compound; symmetry; method; remark; result
LaAu2Al; R-3m; DFT-HSE06; without LO-TO splitting; highest zone-center phonon 259 cm-1
Pb5S2Se3; I4/mmm; DFT-PBEsol; -; "shear modulus (Hill average) 31.04 GPa; Young's modulus (Hill average) 78.60 GPa; elastic constant C11 95.62 GPa; elastic constant C12 58.70 GPa; elastic constant C13 13.25 GPa"